Computed values

With LAK, we obtain for PbAl2O4 (P21/m) (remark: doubtful: it includes the strain energy of another functional's geometry) a formation energy from the elements of -2.7 eV atom⁻¹.

With DFT-PBEsol, we obtain for La2S2HF (Ama2) a formation energy from the elements of -2.4 eV atom⁻¹.

As measured, PuS (Fm-3m) has a formation enthalpy of -105 kcal/mol (298 K). With vdW-DF2, we obtain for CsCl-type PuS a formation energy from the elements of -1.8 eV atom⁻¹.

With rMS-RPBEl, we obtain for W<sub>3</sub>Co<sub>4</sub>Ag (No. 156) (remark: doubtful: it includes the strain energy of another functional's geometry) a formation energy from the elements of 0.4 eV atom⁻¹.

With DFT-PBEsol, we obtain for KIrF<sub>6</sub> (No. 166) a formation energy from the elements of -1.9 eV atom⁻¹.

With WC, we obtain for Mg<sub>4</sub>SnSiO<sub>8</sub> (No. 156) (remark: doubtful: it includes the strain energy of another functional's geometry) a formation energy from the elements of -2.6 eV atom⁻¹.

With DFT-r2SCAN, we obtain for Hf<sub>3</sub>Ir<sub>4</sub>Si<sub>4</sub> (No. 71) a formation energy from the elements of -1.0 eV atom⁻¹.

With DFT-HSE06, we obtain for MnCoSn (No. 63) (remark: doubtful: it relaxed to a cell whose proportions differ from the given one's by over 8%) a formation energy from the elements of -0.1 eV atom⁻¹.